crystal & symmetry & case & method & remark & result \\
\hline
Co2AlSi & P4/mmm & (110) surface, 3.8 Å film & DFT (LDA) & - & work function 5.1 eV \\
CoRh2Se4 & Fd-3m & - & DFT (PBEsol) & - & density of states within about 0.4 eV of the Fermi level 0.584 states/eV per atom; shear modulus (Hill average) 36.92 GPa; Young's modulus (Hill average) 101.2 GPa; elastic constant C11 183.2 GPa; elastic constant C12 104.7 GPa; elastic constant C44 35.45 GPa \\
In3Ga3AsSb5 & P3m1 & neutral In vacancy (site 1 of 3), 36-atom cell, from the pure elements & GAM & doubtful & formation energy 1.8 eV \\
CaCuO2 & P4/mmm & substitutional hafnium on the calcium site, sublattice concentration 1/8 & PET-OMAD-S (machine-learned potential) & - & substitution energy -2.1 eV \\
Sn6S2SeTe3(010) surface & C2/m & thickness t = 6.4 Å & SevenNet-0 (machine-learned potential) & - & surface energy 0.3 J/m² \\
MnTi3C2As2 & P3m1 & neutral manganese-on-arsenic antisite (next to 6 Ti), 32-site supercell & DFT (r2SCAN) & - & density of states within about 0.4 eV of the Fermi level 0.436 states/eV per atom; spin polarisation near the Fermi level -9.28 %; net spin moment of the cell 11.98 μB; largest spin moment on one atom 4.005 μB \\
NbMo5PtAg & Pmm2 & neutral molybdenum vacancy (site 3 of 3), vs. pure elements, 32 atoms/cell & hybrid DFT (HSE06) & doubtful: it includes the strain energy of another functional's geometry & formation energy 1.8 eV \\
BaIrNiSi2(100) surface & I-4m2 & thickness t = 8.0 Å & OFR2 & doubtful: it includes the strain energy of another functional's geometry & surface energy 1.2 J/m² \\
Mg4Co & I4/m & substitutional lithium on the magnesium site, sublattice concentration 1/20 & AM05 & - & density of states within about 0.4 eV of the Fermi level 0.644 states/eV per atom \\
HfTiMoCu(110) surface & P4mm & thickness t = 6.9 Å & MACE-MPA-0 (machine-learned potential) & - & surface energy 1.9 J/m² \\
Fe2Pt2PdNi & Cm & (010) surface, 7.6 Å film & hybrid DFT (HSE06) & - & density of states within about 0.2 eV of the Fermi level 0.281 states/eV per atom; spin polarisation near the Fermi level -26.55 %; largest spin moment on one atom 3.604 μB \\
Hf6Zr2N & Fm-3m & substitutional lead on the hafnium site, sublattice concentration 1/24 & hybrid DFT (HSE06) & - & density of states within about 0.4 eV of the Fermi level 0.787 states/eV per atom \\
Hf3ZrBi2As2 & P3m1 & Pb substituting for As (next to 6 Hf), 1 in 8 & DFT (PBEsol) & - & substitution energy 2.8 eV \\
WTiMo2Se8 & Imm2 & neutral Mo vacancy, 24-atom cell & r2SCAN+rVV10 & - & density of states within about 0.4 eV of the Fermi level 0.426 states/eV per atom \\
HfZr2NbN4 & P2/m & substitutional chlorine on the nitrogen site (next to 2 Hf, 1 Nb and 3 Zr), sublattice concentration 1/16 & DFT (r2SCAN) & - & density of states within about 0.4 eV of the Fermi level 0.314 states/eV per atom \\
Pt2PdTe6(10-10) surface & P-31m & thickness t = 12.1 Å & DFT (r2SCAN) & - & work function 4.9 eV \\